compound; symmetry; system; expt.; theory; result
CaAg2GeS4; P-42m, No. 111; -; -; r²SCAN; lattice contribution to the thermal conductivity at 300 K, maximized over direction (Boltzmann equation, r2SCAN functional) 0.79 W/m-K
SrPtIn; Pnma; (101) surface; -; r²SCAN; surface formation energy 0.69 J/m^2
ilmenite-type NaNbO3; -; (0001) surface plane; -; r²SCAN; ionization potential (IP) 5.58 eV
Zr10In3Bi3; P-62m; -; -; the Boltzmann equation for a metal (r2SCAN, scaled by Ziman's formula, with PBEsol's spin-orbit correction); Ziman resistivity ρ_e-ph at T = 77 K 16.40 μΩ·cm
MgBeSe2; I-42d, No. 122; -; -; perturbation theory (r2SCAN); clamped-ion permittivity ε_∞ used for AMSET transport calculations 4.9
Mn3Sn; Fm-3m, No. 225; (100) surface plane; -; r²SCAN; surface formation energy 1.11 J/m^2
Dy3GaS6; Cmc21; -; density = 5.58 g/cm³ (orthorhombic, X-ray density); r2SCAN+rVV10; "density 5.54 g/cm3; E_hull (compound itself excluded from the hull) -7 meV/atom"
perovskite CaSnO3; -; -; -; ensemble Monte Carlo (on r2SCAN's valleys corrected by HSE06); "peak electron drift velocity 2.02 10⁷ cm/s; field E at which electron v_d reaches 90% of v_max 460 kV/cm; electron drift mobility in the field direction from Monte Carlo simulation 110 cm²/Vs; average electron energy at 300 kV/cm 0.085 eV; average electron velocity over the first 50 nm at 300 kV/cm 1.35 10⁷ cm/s; drift velocity of electrons in an electric field of 300 kV/cm 1.39 10⁷ cm/s"